Calculated properties

BaTa$_{2}$O$_{6}$(100) surface (space group Fm$\bar{3}$m), atoms: as cut; r²SCAN; ionisation potential from a semi-local functional: 6.32 eV; electron affinity (semilocal DFT): 3.82 eV